DFT results

We ran HSE on CoCdS2 [R3m] and found that its largest atomic moment is 2.56 μB, its magnetisation is 0.00 T and its lead of parallel spins over the best other order is -39 meV per magnetic atom.

When In2Zn3N4 [P4_2/nmc] is calculated with r²SCAN, the density is 6.63 g/cm³, the cohesive energy is 3.05 eV/atom and the states at Fermi level is 0.01 per eV per atom.

We ran r²SCAN on Cm2Zr2O7 [Fd-3m] and found that its volume is 13.8 Å³/atom.

When PdFe2Sb6 [P2_1] is calculated with r²SCAN+rVV10, the shear modulus is 63 GPa and the Young's modulus is 155 GPa.

When Cu3VP2 [P2_1/m] is calculated with r²SCAN+rVV10, the formation energy is -0.26 eV/atom.

We ran r²SCAN on Pd4Nb3C3 [Pbcm] and found that its calculated band gap is 0.00 eV.

We ran HSE on Li6Mn2O5F3 [Cc] and found that its mean altermagnetic splitting in HSE06 is 0.434 eV.

We ran r²SCAN on Rh3Co2Fe11(111) [Pm-3m] and found that its surface energy is 2.67 J/m2.